Computed values

At the ωB97M-V/SMD//B3LYP-D4 with 12 explicit outer waters plus a DLPNO-CCSD(T) correction found without them level, the formation of [SbF$_{5}$]²⁻ from [SbF$_{4}$(H$_{2}$O)]⁻ and F⁻ with loss of H$_{2}$O in aqueous solution (remark: the same calculation in ωB97M-V/SMD missed its lab check; the method's mean absolute error on like measurements is 2.3 log units) shows a log₁₀ K$_{bind}$ (25 °C) of -3.5.